Computed values

Task: estimate the r2SCAN+rVV10 with HSE06 band edges result for Fe3Al2Si4(010) deposited on Sr3GeO(100) (remark: this method failed a lab check: a barrier's change between two metals on one substrate).
Answer: barrier height ΦBn 0.86 eV and barrier height ΦBp -0.20 eV

Task: estimate the r2SCAN result for crystalline Pd3Ti on a-Al2O3 (remark: a learned potential made the glass; this method failed its lab check).
Answer: effective gate work function φm,eff 4.515 eV

Q: What does r2SCAN give for β-Ga2O3(100) covered by CaSi?
A: The interfacial energy σ is -3.37 J/m².

Task: estimate the r2SCAN result for Pt in place of Ni at the interface of NiSi(212) on Si(001) (1.69×10¹⁴ per cm²) (remark: the contact is strongly strained; an idealized interface; this method failed its lab check).
Answer: energy change on moving the impurity from the main interface site to a substitutional site in the silicon interior 1.90 eV, energy difference ΔE (Ni site in the 2nd NiSi atomic plane minus main interfacial site) 0.00 eV, energy on the Ni site in the third NiSi atomic layer relative to the main interface site 0.11 eV and energy for Ni-site substitution in the NiSi interior with respect to the main interfacial site 0.23 eV

Task: estimate the r2SCAN+rVV10 with HSE06 band edges result for Ti6Ge5(011) deposited on CsH(111) (remark: this method failed a lab check: a barrier's change between two metals on one substrate).
Answer: barrier height ΦBn 2.60 eV and barrier height ΦBp 0.62 eV

Task: estimate the a dielectric-dependent hybrid with spin–orbit coupling result for the junction between PbTiO3 and LaAlxLu1−xO3 (x = 0.5), coherently strained to (001)-oriented SrTiO3 (remark: this method failed a lab check: barrier for electrons).
Answer: electron barrier from PbTiO3 into LaAl0.5Lu0.5O3 3.230 eV

Q: What does r2SCAN+rVV10 with HSE06 band edges give for Al6Ge5(10-11) on Si2N2O(100)?
A: The hole barrier from Al6Ge5 into Si2N2O is 3.17 eV and the electron barrier from Si2N2O into Al6Ge5 is -2.68 eV.

Task: estimate the r2SCAN result for crystalline Ta3ZrN4 on amorphous HfSiO4 with 2 O/nm² between them (remark: a learned potential made the glass).
Answer: metal work function after separation from the dielectric 5.686 eV and work of separation W_sep without relaxation 1.552 J/m²